First-principles data

* excess Ga atom in non-crystalline HfO2, q = +3, cell-to-cell mean: DD-PBE0 on r²SCAN geometries (remark: not checked against measurements; a learned potential made the glass; may be too low, as a lower state was found; a lower path may be missing; a saddle is unconfirmed) activation barrier for moving 10 Å from the ground-state site 3.74 eV
* an extra Pt atom in fluorosilicate glass (SiOF) with 7% F, charge 0, mean over cells: PBEsol on r²SCAN geometries (remark: not checked against measurements; the glass is a bond-switching model) activation barrier for moving 10 Å from the ground-state site 1.39 eV
* excess Al atom in non-crystalline HfAl2O5, q = +3, cell-to-cell mean: HSE06 on r²SCAN geometries (remark: not checked against measurements; a learned potential made the glass; a saddle is unconfirmed; may be too low, as a lower state was found; a lower path may be missing; the glass settles at the lowest site, which raises the barrier) activation barrier for moving 10 Å from the ground-state site 3.77 eV
* extra Ir atom in organosilicate glass (SiCOH) whose bridges are one-quarter CH2, q = 0, cell-to-cell mean: r²SCAN+rVV10 on r²SCAN geometries (remark: not checked against measurements; the glass is a bond-switching model; a saddle is unconfirmed; a lower path may be missing) activation barrier for moving 10 Å from the ground-state site 3.30 eV
* interstitial Ti in a-SiOₓ with stoichiometry parameter x = 1.5, q = +1, cell-to-cell mean: r²SCAN+rVV10 on r²SCAN geometries (remark: not checked against measurements; the glass is a bond-switching model; charge or spin leaves the guest in some cells; an electronic state is unsure) activation barrier for moving 10 Å from the ground-state site 1.47 eV
* interstitial Mo impurity in carbon-doped silicon oxide (SiCOH) with 2 CH3 per 3 Si, q = +1, cell-to-cell mean: r²SCAN (remark: not checked against measurements; the glass is a bond-switching model; a lower path may be missing) activation barrier for moving 10 Å from the ground-state site 1.74 eV
* excess Ge atom dissolved in OSG (SiCOH) with 1 methyl : 3 Si, q = 0, cell-to-cell mean: DD-PBE0 on r²SCAN geometries (remark: not checked against measurements; the glass is a bond-switching model) activation barrier for moving 10 Å from the ground-state site 3.00 eV
* an extra Al atom in amorphous GeSe, charge +1, mean over cells: PBEsol on r²SCAN geometries (remark: not checked against measurements; a learned potential made the glass; a lower path may be missing) activation barrier for moving 10 Å from the ground-state site 1.53 eV